Calculated properties

MoSSe bilayer sliding from AbA BcB to AbA CaC stacking, lower layer S-Mo-Se and upper layer Se-Mo-S from the bottom (at -4% biaxial strain, sites lettered from the bottom, anions in capitals) was studied in DFT (LDA) (remark: not checked against measurements), where its cell parameter a (kept at the isolated-layer value, including the applied strain) equals 3.054 angstrom, its change in the electrostatic potential discontinuity, top-side minus bottom-side vacuum equals 55.0 mV, its switchable 2D polarisation (half the magnitude of the change in vertical dipole per unit area) equals 0.244 pC/m, its sliding activation barrier Ea equals 13.52 meV per unit cell, its area-normalised energy barrier to interlayer sliding equals 1.674 meV/Å^2 and its maximum interlayer shear stress equals 483 MPa.

Within HSE06-D3(BJ), the band of the O-H stretch of weakly hydrogen-bonded OH bonded to Si (the higher in wavenumber of 2 such; 4 modes per cell) on α-cristobalite SiO2(101) with 4.9 single silanols per nm² (1.6 nm² cell) (remark: such values missed their lab check in r2SCAN+rVV10) is found to have an ω_harm (intensity-weighted mean) of 3840 1/cm.

layered hexagonal (held flat) AlN with Mg on 6.25% of the cation sites and Mo on 2.08% of the cation sites (stress-free, one quasi-random Al44Mg3MoN48 cell) was studied in r²SCAN+rVV10, where its effective number of nearest neighbors of Al equals 4.6, its mean bond length around Al equals 1.946 angstrom, its effective number of nearest neighbors of Mg equals 4.8, its mean bond length around Mg equals 2.062 angstrom, its effective number of nearest neighbors of Mo equals 4.6 and its mean bond length around Mo equals 1.929 angstrom.

A C atom (bonded to 3 H and Si; one of 3 alike) of intact adsorbed SiMe3(NEt2) on W(110) (clean surface) (coverage 0.88 per nm²) was studied in r²SCAN ΔSCF on r²SCAN+rVV10 geometries (remark: its lab check passed, but had no case like this), where its BE(C 1s) relative to the Fermi edge with single-line experimental calibration equals 284.16 eV.